CSi (P63mc), cleavage along the (10-10) plane, 4H polytype, cut between atomic planes 0.89 Å apart, with Si and C outermost on both sides / HSE06 on r2SCAN geometries (remark: not checked against measurements) / relaxed W_sep (1×1 cell, total for the two surfaces): 6.58 J m⁻²
Cu (Fm-3m), (111) cleavage with Nb replacing Cu atoms at the fracture plane, 4.52 Nb per nm² or 1 per 4 primitive cells of the plane, neutral cell, cut between atomic planes 2.06 Å apart / r2SCAN+rVV10 on r2SCAN geometries (remark: not checked against measurements) / relaxed work of separation W_sep (both surfaces combined): 3.61 J m⁻²
Co (Fm-3m), cleavage on the (111) plane, cut between atomic planes 2.00 Å apart / r2SCAN on rescaled PBEsol geometries (remark: not checked against measurements) / relaxed W_sep (1×1 cell, total for the two surfaces): 4.85 J m⁻² / sum of the unrelaxed surface energies of the two cleavage faces (γ_1 + γ_2): 4.96 J m⁻² / maximum traction under rigid separation (estimated at the PBEsol peak-traction opening): 38.5 GPa
Ru (P63/mmc), (0001) cleavage through a layer of interstitial H, 3.95 H per nm² or 1 per 4 primitive cells of the plane, neutral cell, cut between atomic planes 2.13 Å apart / RPBE on rescaled r2SCAN geometries (remark: not checked against measurements) / relaxed work of separation W_sep (both surfaces combined): 4.30 J m⁻²
Al (Fm-3m), (111) cleavage with Os replacing Al atoms at the fracture plane, 3.63 Os per nm² or 1 per 4 primitive cells of the plane, neutral cell, cut between atomic planes 2.30 Å apart / RPBE on rescaled r2SCAN geometries (remark: not checked against measurements) / relaxed work of separation W_sep (both surfaces combined): 1.773 J m⁻²
TiAl (P4/mmm), cleavage on the (001) plane, L10 structure, cut between atomic planes 2.03 Å apart, with Ti outermost on one side and Al on the other / r2SCAN meta-GGA (remark: not checked against measurements; r2SCAN probably overstates the clean faces' magnetism) / relaxed W_sep (1×1 cell, total for the two surfaces): 4.50 J m⁻² / sum of the unrelaxed surface energies of the two cleavage faces (γ_1 + γ_2): 4.60 J m⁻² / maximum traction under rigid separation: 25.1 GPa / opening δ at σ_max: 0.8 Å / rigid W_sep per broken bond: 0.57 eV
AlRh (Pm-3m), cleavage along the (110) plane, cut between atomic planes 2.10 Å apart, with Rh and Al outermost on both sides / r2SCAN meta-GGA (remark: not checked against measurements) / relaxed W_sep (1×1 cell, total for the two surfaces): 4.00 J m⁻² / sum of the unrelaxed surface energies of the two cleavage faces (γ_1 + γ_2): 4.24 J m⁻² / maximum traction under rigid separation: 30.8 GPa / opening δ at σ_max: 0.5 Å / rigid W_sep per broken bond: 0.41 eV
Be (P63/mmc), cleavage along the (0001) plane, cut between atomic planes 1.78 Å apart / RPBE on rescaled r2SCAN geometries (remark: not checked against measurements) / relaxed W_sep (1×1 cell, total for the two surfaces): 3.26 J m⁻² / sum of the unrelaxed surface energies of the two cleavage faces (γ_1 + γ_2): 3.30 J m⁻² / σ_max of the rigid traction–separation curve (estimated at the r²SCAN peak position): 34.8 GPa
Ga2O3 (C2/m), cleavage on the (001) plane, β-gallia-type structure, axes b < c < a, β = 104°, cut between atomic planes 0.71 Å apart, with O outermost on both sides / PBEsol on rescaled r2SCAN geometries (remark: not checked against measurements; may depend on the slab's thickness) / relaxed W_sep (1×1 cell, total for the two surfaces): 2.51 J m⁻²
In (I4/mmm), cleavage along the (100) plane, body-centred tetragonal structure, cut between atomic planes 1.61 Å apart / r2SCAN meta-GGA (remark: not checked against measurements; in r2SCAN the structure is unstable, or nearly so, even before it's strained) / relaxed W_sep (1×1 cell, total for the two surfaces): 0.760 J m⁻² / sum of the unrelaxed surface energies of the two cleavage faces (γ_1 + γ_2): 0.795 J m⁻² / maximum traction under rigid separation: 3.94 GPa / opening δ at σ_max: 0.56 Å / rigid W_sep per broken bond: 0.13 eV
Al2O3 (R-3c), cleavage on the (10-11) plane, corundum-type structure, cut between atomic planes 0.44 Å apart, with O outermost on both sides / r2SCAN+rVV10 on r2SCAN geometries (remark: not checked against measurements) / relaxed W_sep (1×1 cell, total for the two surfaces): 5.42 J m⁻² / sum of the unrelaxed surface energies of the two cleavage faces (γ_1 + γ_2): 7.96 J m⁻² / σ_max of the rigid traction–separation curve (estimated at the r²SCAN peak position): 55.0 GPa
Si (Fd-3m), cleavage along the (110) plane, with a stepped cut in a cell of 7.69 × 10.88 Å / r2SCAN+rVV10 on r2SCAN geometries (remark: not checked against measurements) / Griffith work of fracture after relaxation (both fracture surfaces together, lowest-energy structure identified by r2SCAN): 3.66 J m⁻²
Mo (Im-3m), cleavage along the (100) plane, cut between atomic planes 1.58 Å apart, reconstructed in a cell of 4.46 × 4.46 Å / PBEsol on rescaled r2SCAN geometries (remark: not checked against measurements; may be of another magnetic state) / Griffith work of fracture after relaxation (both fracture surfaces together, lowest-energy structure identified by r2SCAN): 7.12 J m⁻²
melt-quenched TaN film of about 10 Å thickness between two fcc Al(111) crystals, the lowest in energy of 3 small samples, listed from the bottom up, close-packed rows parallel, the two leads twinned / r2SCAN meta-GGA (remark: this method missed its lab check; a learned potential made the glass; the film is partly ordered; the parted faces rebuild) / work of separation after relaxation at the weakest rigid cleavage plane: 1.48 J m⁻²
HfSi2 (Cmcm), cleavage along the (010) plane, C49 structure, axes c < a < b, with a stepped cut in a cell of 3.64 × 7.31 Å / RPBE on rescaled r2SCAN geometries (remark: not checked against measurements) / Griffith work of fracture after relaxation (both fracture surfaces together, lowest-energy structure identified by r2SCAN): 2.85 J m⁻²
MgO (Fm-3m), cleavage along the (211) plane, cut between atomic planes 0.86 Å apart, with Mg and O outermost on both sides / HSE06 on r2SCAN geometries (remark: not checked against measurements) / relaxed W_sep (1×1 cell, total for the two surfaces): 6.02 J m⁻²